Calculated properties

crystal & space group & case & method & density of states within about 0.4 eV of the Fermi level [states/eV per atom] \\
\hline
AlNb$_{4}$C$_{3}$ MAX phase & - & -0.75% uniaxial deformation along [1$\bar{1}$00] & r2SCAN meta-GGA & 0.275 \\
ordered Ni$_{2}$Ge$_{0.25}$Si$_{0.75}$ & Imm2, orthorhombic & at 2 GPa & GGA-PBEsol & 0.503 \\